First-principles data

hexagonal TaSi2 in P6_222, substitutional nickel impurity at the silicon site | optB86b-vdW on r²SCAN geometries (remark: not checked against measurements) | solution energy (against bulk Ni and bulk Si) 0.37 eV
aqueous [FeF6]³⁻, octahedral, sextet | ωB97M-V/SMD//B3LYP-D4 with no outer waters | Wiberg bond order from Fe to F 0.28
non-crystalline In–Ga–Zn oxide with [In]:[Ga]:[Zn] = 1:3:2, O atom (bonded to 1 In, 1 Ga and 1 Zn; to 1 In, 1 Ga and 2 Zn without the defect; 2.49 Å from the defect) at an O vacancy holding one H (charge -1; as H on metal; the missing O was bonded to 2 In, 1 Ga and 1 Zn; nearest metals In at 2.0 Å, In at 2.2 Å, Ga at 2.2 Å, Zn at 2.3 Å and Ga at 3.5 Å) | r2SCAN (remark: not checked against measurements; a learned potential made the glass; metals trap two of the electrons, and in HSE06 such forms are almost never as stable as charge +1; without the cell's charged background, about 0.2 eV higher per unit of positive charge; with the core hole its sign may differ) | initial-state O 1s binding-energy shift (relative to its element's mean in the defect-free film) -0.30 eV | initial-state O 1s binding-energy shift (relative to the same atom without the defect) 0.23 eV
orthorhombic Cu7Cd4As in Pnnm, at the r2SCAN equilibrium geometry, lattice constants ordered c < a < b | r2SCAN | product ρλ of resistivity and mean free path (constant mean free path, along a) 18.9 ×10⁻¹⁶ Ω m² | product ρλ of resistivity and mean free path (constant mean free path, along b) 15.9 ×10⁻¹⁶ Ω m² | product ρλ of resistivity and mean free path (constant mean free path, along c) 17.1 ×10⁻¹⁶ Ω m² | product ρλ of resistivity and mean free path (constant mean free path, from the conductivity's mean over directions) 17.2 ×10⁻¹⁶ Ω m²
a-InGaZnO4 (low density, 4.75 g/cc), H atom (of a hydroxyl; nearest O at 0.998 and 1.73 Å; its O has Zn at 2.00 Å (which has 4 O), Zn at 2.01 Å (4 O), Zn at 2.06 Å (4 O)) at interstitial H (charge -1; as a hydroxyl; nearest metals Zn at 2.4 Å, Zn at 2.4 Å, Zn at 2.5 Å, Zn at 2.5 Å and Ga at 2.6 Å) | HSE06 on r²SCAN geometries (remark: such values missed their lab check, which had only other elements; a learned potential made the glass; it may ionize in a larger cell; metals trap two of the electrons, and in HSE06 such forms are almost never as stable as charge +1) | quadrupole coupling C_Q of ²H 0.196 MHz | field-gradient asymmetry η 0.04
aqueous cleavage of the Si-F bond of Si(OSiH3)3-F (a cluster model of fluorinated SiO2) by water (helped by NH4⁺), extra explicit waters: 3, etchant: 1 M, mechanism: associative | r²SCAN-D4/SMD//B3LYP-D4 (remark: this method missed its lab check; in ωB97M-V/SMD it lies below a neighboring minimum, so is no barrier from that side) | Gibbs energy of the second transition state relative to the separated reactants (H transfer, 25 °C) 48.4 kJ/mol
entrance-channel complex of the gas-phase TiCl4 + N2H4 → Ti(NH2NH)Cl3 + HCl protolysis, multiplicity: singlet | ωB97X-D3(BJ) | Ti-Cl distance (bond that the reaction breaks) 2.30 Å | Ti-Cl Mayer bond order (bond that the reaction breaks) 0.94 | H-N distance (bond that the reaction breaks) 1.01 Å | H-N Mayer bond order (bond that the reaction breaks) 0.94 | Ti-N distance (bond that the reaction forms) 2.18 Å | Ti-N Mayer bond order (bond that the reaction forms) 0.84
non-polar orthorhombic (Pbcn) HfO2 with Se on 6.25% of the anion sites, Hf32O60Se4 supercell, cell shape and volume relaxed to zero stress | HSE06 on r²SCAN+rVV10 geometries (remark: not checked against measurements) | energy relative to the polar Pca21 phase -68.8 meV per formula unit